Calculated properties

ScMgRh4In2 (P4/mmm) | r2SCAN meta-GGA | shortest Mg–Rh distance 2.74 Å | shortest Rh–In distance 2.74 Å | shortest Sc–Rh distance 2.76 Å